1. Y2FeAlO6 (Fm-3m, No. 225), external pressure of 20 GPa: PBE+U largest local magnetic moment (spin contribution) 4.362 Bohr magnetons